With PBEsol, we obtain for a two-dimensional (2D) nanosheet of Ge2SSe a directionally averaged hole effective mass (harmonic mean) of 0.162 m0.
With PBE+D3(BJ), we obtain for AgPO2H2 [C2/m, no. 12] a directionally averaged hole effective mass (harmonic mean) of 1.226 m0.